DFT results

* SrZrTeO6 (space group P312), (0001) facet: r²SCAN ionization potential (IP) 5.23 eV
* NbMoS4 (space group P-6m2): rev-vdW-DF2 density 4.72 g/cm^3, signed distance to the hull of all other phases (positive above) 19 meV atom⁻¹, DOS(EF) 0.45 per eV per atom
* NiGe(BO3)2 (space group R-3), (10-14) facet: r2SCAN+U+rVV10 ionization potential (IP) 7.40 eV
* orthorhombic LiGaSe2, (110) facet: r2SCAN+rVV10 surface energy γ 0.57 J m⁻²